LC-ωPBE-D3(BJ)/SMD//B3LYP-D4 predicts that the Si–N bond-breaking reaction of water, assisted by H3PO4, with the Si(NH2)-NH corner unit of a silicon nitride model cage (Si4(NH)6, remaining corners bearing H) in aqueous medium (3 added explicit waters, c(etchant) = 1 mol/L, along the associative path) (remark: this method missed its lab check; ωB97M-V's Si-N barriers are far below those from measured etch rates) has a Gibbs energy barrier at 25 °C (largest rise from the reactants or any minimum reached first) of 15.2 kJ/mol and a log10 of the Eyring rate per bond in s⁻¹ (25 °C, 1 mol/L of etchant) of 10.1. rev-vdW-DF2 predicts that Ti filling a single Ni vacancy 0.7 Å beneath the δ-Ni2Si(100) surface with Ni termination (indexed with b < a < c) (remark: this method missed its lab check on pure metals; the clean slab may be magnetic; a host atom moved far off its site) has a substitution energy (Ti taken from solid Ti, Ni returned to ferromagnetic solid Ni) of 0.53 eV. optB88-vdW//rev-vdW-DF2 gives the surface reaction CH2CH_ads → C2H2_ads + H_ads on single-crystal W(110) (remark: not checked against measurements) a reaction energy (each species adsorbed separately) of -1.26 eV. r2SCAN+rVV10 gives the 8-cation-layer rutile (P42/mnm) SnO2(100) slab in vacuum (no adsorbates) (remark: this method missed its lab check) a change from the bulk in the spacing between cation layers 1 and 2 (counted from the surface, mean of both faces) of 1.3 %, a change from the bulk in the spacing between cation layers 2 and 3 (counted from the surface, mean of both faces) of 0.1 %, a change from the bulk in the spacing between cation layers 3 and 4 (counted from the surface, mean of both faces) of 0.2 % and a change from the bulk in the spacing between cation layers 4 and 5 (counted from the surface, mean of both faces) of 0.2 %. binary-encounter-Bethe (BEB) theory on Hartree-Fock orbitals with an ωB97M-V threshold predicts that gaseous Y(MeCp)3 (name: tris(methylcyclopentadienyl)yttrium) (remark: not checked against measurements; Hartree-Fock's electronic state may differ from DFT's) has a total electron-impact ionization cross section at 50 eV of 42.2 Å², a total electron-impact ionization cross section at 70 eV of 44.4 Å², a total electron-impact ionization cross section at 100 eV of 43.1 Å², a total electron-impact ionization cross section at 200 eV of 34.0 Å², a total electron-impact ionization cross section at 500 eV of 19.8 Å² and a total electron-impact ionization cross section at 1000 eV of 12.0 Å². r2SCAN+rVV10 predicts that a coherent rutile TiO2/GeO2 multilayer with periodic (101) stacking (repeating sequence of 2 then 1 cation planes, unstressed cell) (remark: not checked against measurements) has an energy relative to 0.667 rutile TiO2 + 0.333 rutile GeO2 of 67.3 meV per formula unit. HSE06 (partly with r2SCAN force constants) + T-matrix and Boltzmann transport predicts that a zirconium dopant on a gallium site in zinc-blende gallium arsenide (space group F-43m, No. 216) (q = +1, n_def = 1 × 10²⁰ cm⁻³, no scattering by free carriers) (remark: the same calculation in r2SCAN missed its lab check on dopants that give free carriers; the defect's scattering is probably a little low; from a small supercell, whose images affect the defect strongly) has a mean phonon-defect scattering rate (0.5 THz) of 0.088 ns⁻¹, a mean phonon-defect scattering rate (1 THz) of 1.9 ns⁻¹, a mean phonon-defect scattering rate (1.5 THz) of 19 ns⁻¹, a mean phonon-defect scattering rate (2 THz) of 120 ns⁻¹, a mean phonon-defect scattering rate (3 THz) of 46 ns⁻¹ and a mean phonon-defect scattering rate (4 THz) of 6.2 ns⁻¹. GGA-PBEsol gives wurtzite Al0.83Sc0.17N with Ga on 16.7% of the cation sites (stress-free, one quasi-random Al32Sc8Ga8N48 cell, lowest unconstrained path found for polarization reversal in 48 formula units) (remark: not checked against measurements) a switching barrier of 76.4 meV per formula unit.